Computed values

1. aqueous-phase Nb–O bond scission by HF + H3O⁺ in the Nb2O5 model cluster NbO(OH)2-ONbO(OH)2, via initial addition of the incoming ligand to the metal, 1 M etchant as a preformed complex, 3 added explicit waters: r2SCAN-D4/SMD//B3LYP-D4 (remark: this method missed its lab check; the metal has fewer neighbors than in many solids, so may react far more easily than its film; the metal may hold too few waters; ωB97M-V's barriers on metals are below measured ones; forms with a further bridge, which can be much lower, were left out) Gibbs free energy barrier at 25 °C (largest rise from the reactants or any preceding minimum) 30.5 kJ mol⁻¹, decadic logarithm of the Eyring–Polanyi rate per bond in s⁻¹ at 25 °C with the pre-formed etchant complex at 1 mol dm⁻³ 7.5
2. cobalt–copper neutral-atom pair in isolation, classical trajectories on the repulsive branch of the lowest potential curve found, at the stated c.m. energy: scalar-relativistic PBE0 (remark: not checked against measurements) diffusion cross section at 100 eV 3.31 Å², diffusion cross section at 300 eV 2.06 Å², diffusion cross section at 1000 eV 1.08 Å², diffusion cross section at 3000 eV 0.572 Å²
3. Pca2₁ ZrO2 with Y on 6.25% and Ta on 6.25% of the cation sites, Zr28Y2Ta2O64 SQS (one configuration), (001) film strained biaxially by +2%, collective polarization reversal with role reversal of polar and spacer layers: r2SCAN+rVV10 (remark: not checked against measurements; the path passes a structure below both polar states) ferroelectric switching barrier 13.4 meV per formula unit
4. neon–sodium neutral-atom pair in isolation, collision: head-on, energy: CM frame, electronic state: lowest found: scalar-relativistic r2SCAN (remark: not checked against measurements) minimum approach distance at an energy of 1000 eV 0.3178 Å, minimum approach distance at an energy of 3000 eV 0.1859 Å
5. Si2N2O (Cmc21), Zn on Si's site, net spin 3 μB at charge +1 and 2 μB at charge 0, in a metastable form at charge 0: DD-r2SCAN (remark: the spin is unsure; such barriers missed their lab check, and real ones can be far lower) E_b (Marcus), hole capture, q = 0 0.04 eV
6. vacuum-separated Hf0.5Zr0.5O2 (101) slab containing 6 cation planes and constructed from the tetragonal structure (space group P42/nmc), (hkl) in the 3.6 × 3.6 × 5.2 Å cell setting, Hf/Zr ordered in alternate planes, 1×2 in-plane supercell, no adsorbates: r2SCAN+rVV10 (remark: not checked against measurements; the k-mesh can miss a band edge) ionization potential (IP) at the face with the higher vacuum level 7.29 eV, ionisation energy on the lower-vacuum-level side 7.26 eV, electron affinity of the surface with the higher vacuum level 2.72 eV, E_vac − E_CBM on the side where the vacuum level is lower 2.68 eV, calculated E_gap (counting any surface states) 4.57 eV
7. a free-standing (111) film of 4 cation layers cut from monoclinic (P21/c) HfO2, bare: HSE06 on r2SCAN+rVV10 geometries (remark: this method missed its lab check; the k-mesh can miss a band edge) ionisation energy from the bulk band edge (mean of both faces) 8.07 eV
8. bare Si(100), with buckled dimers (p(2×2)) versus dried amorphous SiO2, with strained, exposed Si and 1.4 free OH per nm², initial uptake of PH3 with no inhibitor, precursor pressure of 10 Pa: transition-state theory on optB88-vdW//r2SCAN+rVV10 (no better than guessing on published processes) (remark: r2SCAN+rVV10 missed its lab check on sticking probabilities; first steps on ideal surfaces, not a film's selectivity; one patch of a glass that a learned potential made; the limits are for a further step that takes 1 s or no time; the slab has a lower form; this approach missed its lab check on selectivity; uptake on bare Si may be too low) lower bound on log10 of the ratio of the uptake rate on bare Si to that on dried SiO2 at 400 °C 3.8, lower bound on log10 of the ratio of the uptake rate on bare Si to that on dried SiO2 at 500 °C 1.7, lower bound on log10 of the ratio of the uptake rate on bare Si to that on dried SiO2 at 600 °C 0.1, upper limit of log10 S at 400 °C (S = uptake rate on bare Si divided by that on dried SiO2) 8.0, upper limit of log10 S at 500 °C (S = uptake rate on bare Si divided by that on dried SiO2) 8.9, upper limit of log10 S at 600 °C (S = uptake rate on bare Si divided by that on dried SiO2) 9.5
9. clean W(110), reaction Hf(NMe2)4 → C8H23HfN4* + H* (by C-H scission; Hf(NMe2)4 = tetrakis(dimethylamido)hafnium) at a full inhibitor layer of isopropanol (bound by iPrOH → C3H7O* + ½ H2; 4.0 per nm²), 1.48 nm² surface unit cell: rev-vdW-DF2//r2SCAN+rVV10 (remark: not checked against measurements; other bonds change too) reaction energy to the adsorbed products, relative to the separated reactants -0.24 eV
10. amorphous In-Ga-Zn oxide (In:Ga:Zn = 1:1:4), In atom (bonded to 5 O; 3.67 Å from the defect) at interstitial H (charge -1; as H on metal; nearest metals Zn at 1.7 Å, In at 1.8 Å, Zn at 2.6 Å, Ga at 3.2 Å and Zn at 3.2 Å): HSE06 on r2SCAN geometries (remark: such values missed their lab check, which had only other elements; a learned potential made the glass; usually not the lowest form at this charge) ¹¹⁵In nuclear quadrupole coupling constant (C_Q) -290 MHz
11. GaN, gadolinium substituting for gallium (GdGa), charge state 0, 1×10²⁰ defects per cm³: HSE06 (partly with r2SCAN force constants) + T-matrix and Boltzmann transport (remark: the same calculation in r2SCAN missed its lab check; from a small supercell, whose images affect the defect strongly) mean rate of pure mass-difference scattering of phonons by defects at 1 THz 0.075 ns⁻¹, mean rate of pure mass-difference scattering of phonons by defects at 1.5 THz 0.45 ns⁻¹, mean rate of pure mass-difference scattering of phonons by defects at 2 THz 1.8 ns⁻¹, mean rate of pure mass-difference scattering of phonons by defects at 3 THz 25 ns⁻¹, mean rate of pure mass-difference scattering of phonons by defects at 4 THz 94 ns⁻¹, mean rate of pure mass-difference scattering of phonons by defects at 6 THz 30 ns⁻¹
12. Ta(CH3)2NCl2_ad on N-term. ε-TaN(10-11): rev-vdW-DF2 (remark: some starts fell apart, so it may be short-lived) total net Bader charge summed over the adsorbate atoms -1.39 e, ΔΦ (after minus before adsorption) at one adsorbate per 1.12 nm² 0.59 eV, top harmonic vibrational frequency of the adsorbed species 3006 cm-1
13. gas-phase oxidative addition Mo(CH2CHCH2)Cp(CO) + NH3 → MoH(CH2CHCH2)(NH2)Cp(CO): PBE0-D3(BJ)//ωB97X-D3(BJ) (remark: the same calculation in ωB97M-V missed its lab check on activation energies) Δ‡H at 298 K (singlet PES, referenced to separated reactants) 21.0 kJ mol⁻¹
14. amorphous SiO2 with 4.1 OH per nm², reaction O-H* + Hf(NMe2)4 → O-Hf(NMe2)3* + HNMe2 (Hf(NMe2)4 = tetrakis(dimethylamido)hafnium) at a full inhibitor layer of butanoic acid (bound by nPrCOOH + OH* → C4H7O2* + H2O; 3.4 per nm²), less one molecule per cell,, 1.45 nm² cell, gas at 10 Pa: transition-state theory on ωB97M-V//r2SCAN+rVV10 (remark: not checked against measurements; from a constrained structure, not a true saddle; one patch of a glass that a learned potential made; the slab has a lower form; the true top may be higher; with estimated vibrations) log10 of net reaction events per site per second at 150 °C, disregarding competing reactions 4.1, log10 of net reaction events per site per second at 250 °C, disregarding competing reactions 3.1, log10 of net reaction events per site per second at 350 °C, disregarding competing reactions 1.8
15. MoBr* + H* → Mo* + HBr* on tetragonal MoSi2 (112), Si-terminated surface: harmonic transition-state theory on RPBE//rev-vdW-DF2 log10 k_fwd (s⁻¹ per site, unit coverages) at 200 °C -14.7, log10 k_fwd (s⁻¹ per site, unit coverages) at 300 °C -9.8, log10 k_fwd (s⁻¹ per site, unit coverages) at 400 °C -6.4, log10 of the reverse rate constant in s⁻¹ at 300 °C, per site at unit coverages 10.7
16. Si–O scission in SiO2 by F⁻(aq) with NH4⁺(aq) (cluster model: Si(OSiH3)2(OH)-OSiH3), 3 extra explicit H2O, [preassociated etchant] = 1 M, associative mechanism: ωB97M-V/SMD//B3LYP-D4 (remark: this method missed its lab check) electronic energy ΔE of the prereaction complex referenced to the free reactants -50.0 kJ mol⁻¹, relative electronic energy of TS1 (Si–F bond forming, separated reactants = 0) -35.3 kJ mol⁻¹, ΔE_el(separated reactants → intermediate adduct) -59.2 kJ mol⁻¹, electronic energy of the silicon–oxygen bond cleavage transition state (TS2) referenced to the infinitely separated reactants -2.9 kJ mol⁻¹, electronic energy of the product complex relative to the isolated reactants -38.4 kJ mol⁻¹
17. CH3C(C)NC(ads) → CH3CC(ads) + CN(ads) on Ni(111): rev-vdW-DF2 (remark: this method missed its lab check) E_TS − E_IS, with the adsorbed reactant as initial state 1.08 eV
18. reaction CCHCHCHC* + O* → CCHCHCC* + OH* on the Ir(211) surface: r2SCAN+rVV10//rev-vdW-DF2 (remark: not checked against measurements) reaction energy for separately adsorbed reactants and products 0.12 eV
19. ZnO, nickel substituting for zinc (NiZn), charge +1, spin 3/2, about C3v symmetry, nucleus: Ni with 4 O at 1.86 to 1.87 Å, part of the defect and with the most spin: PBEsol on HSE06 geometries (remark: not checked against measurements) C_Q(⁶¹Ni) -0.96 MHz
20. one Hf atom on free-standing monolayer h-BN with a four-atom hole (one N and its three neighbours): r2SCAN+rVV10 (remark: not checked against measurements; the atom falls into the opening, which then holds it; leaving the opening costs more) through-plane migration barrier across the sheet from the landing site 0.00 eV
21. ligand redistribution SiHCl3(g) + SiH(CH3)3(g) → SiH2Cl2(g) + SiCl(CH3)3(g): transition-state theory with Eckart tunneling on PBE0-D3(BJ)//ωB97X-D3(BJ) (remark: not checked against measurements) log₁₀[k_∞(100 °C)/(cm³ molec⁻¹ s⁻¹)] -35.0, log₁₀[k_∞(200 °C)/(cm³ molec⁻¹ s⁻¹)] -30.7, log₁₀[k_∞(300 °C)/(cm³ molec⁻¹ s⁻¹)] -27.9, log₁₀[k_∞(400 °C)/(cm³ molec⁻¹ s⁻¹)] -25.9
22. N in place of O at the 180° domain wall on (010) in polar orthorhombic (Pca21) Hf0.5Zr0.5O2, with the tetragonal pattern kept and the polar layers in register, cations ordered in planes that alternate along c, at +1% biaxial strain across the polar axis, charge -1, defect at (0.25, 0.75, 0.25) of the non-polar parent's cell, 3-fold O site, one defect per 53 Å² of wall, wall moving with oxygen staying in its cation tetrahedron: HSE06 on r2SCAN+rVV10 geometries (remark: not checked against measurements; the wall slides freely from some places; uncorrected for its images' field, which can attract the wall) overall activation energy for the domain wall to cross the defect, easier direction 0.378 eV, largest overall uphill energy for the domain wall to get past the defect, harder of the two directions 0.391 eV
23. clean Ag(111), ordered monolayer of the thiol C4H10S (R-SH → RS* + ½ H2, R = butyl), molecules packed at 3.97 per nm², 2 to a cell: rev-vdW-DF2 (remark: not checked against measurements; without the metal adatoms that real thiolates bind) reaction energy per molecule relative to the uncoated surface and gas-phase molecules (negative = favorable) -0.98 eV, SAM formation energy per area vs the unfunctionalized surface and gas-phase precursor (favorable when negative) -3.9 eV/nm²
24. hydroxylated α-Al2O3(0001), with 15.3 bridging OH per nm², band of the rock of CH3 bonded to C (the lower in wavenumber of 2 such; 2 modes per cell) at the reacting site after the step O-H* + Hf(MeCp)2Me(OMe) → O-Hf(MeCp)2(OMe)* + CH4, 1.4 nm² cell: r2SCAN+rVV10 (remark: the product may have lower forms) share of the assigned vibration in the band 65 %
25. electron-induced dipolar dissociation of gaseous SFCl into F⁻ and SCl⁺: ωB97M-V//ωB97X-D3(BJ) (remark: not checked against measurements) thermochemical threshold at 0 K 9.84 eV
26. BaAg5 (P6/mmm, hexagonal): TASK (remark: not checked against measurements) ballistic-limit conductance per cross-sectional area, current crossing the (0001) plane 0.712 ×10¹⁵ S/m², ballistic-limit conductance per cross-sectional area, current crossing the (10-10) plane 0.363 ×10¹⁵ S/m², ballistic-limit conductance per cross-sectional area, current crossing the (11-20) plane 0.382 ×10¹⁵ S/m², ballistic-limit conductance per cross-sectional area, current crossing the (10-11) plane 0.594 ×10¹⁵ S/m², mean ballistic G/A, averaged over all planes 0.504 ×10¹⁵ S/m²
27. gaseous ReI5, name: rhenium pentaiodide: binary-encounter-Bethe (BEB) theory on Hartree-Fock orbitals with an ωB97M-V threshold (remark: not checked against measurements; its ionization threshold is unsure; Hartree-Fock's electronic state may differ from DFT's) total ionization cross section at an incident electron energy of 10 eV 0.758 Å², total ionization cross section at an incident electron energy of 12 eV 3.46 Å², total ionization cross section at an incident electron energy of 15 eV 8.87 Å², total ionization cross section at an incident electron energy of 20 eV 16.6 Å², total ionization cross section at an incident electron energy of 30 eV 25.0 Å², total ionization cross section at an incident electron energy of 50 eV 29.7 Å²
28. gas-phase reaction [BEtCl2]2 → 2 BEtCl2: r2SCAN-D4//PBE0-D3(BJ) (remark: not checked against measurements; the dimer is a loose pair) 298 K dissociation enthalpy 14.0 kJ mol⁻¹
29. gaseous SiMe(NCO), name: (isocyanato)(methyl)silicon: ωB97X-D3(BJ) Si–C interatomic distance (central atom to ligand) 1.885 Å, Si-N internuclear distance 1.747 Å, angle between the Si–C and Si–N bonds 97 degrees
30. gaseous Sr(allyl)2⁻, doublet, anion of: bis(allyl)strontium: ωB97X-D3(BJ) smallest strontium–carbon internuclear separation (central atom to ligand) 2.748 Å, center-to-ligand d_max(Sr–C) 2.787 Å, allyl-Sr-allyl angle 115 degrees
31. gas-phase dissociative ionization e⁻ + MoMe(CO) → Mo(CO) + CH3⁺ + 2 e⁻: B2GP-PLYP-D3(BJ)//ωB97X-D3(BJ) (remark: not checked against measurements) thermochemical threshold at 0 K 12.43 eV
32. fluorinated (111) surface of bixbyite In2O3 with 3.4 bridging F atoms per nm², following adsorption of 3.4 HF per nm², surface unit cell of 1.78 nm²: r2SCAN+rVV10 (remark: a rebuilt layer, which a real surface needn't reach; from a provisional projection) mean ICOHP per F-In bond, added F with 3 In neighbors -2.64 eV, ⟨ICOBI⟩(F–In), added F, CN_In = 3 0.24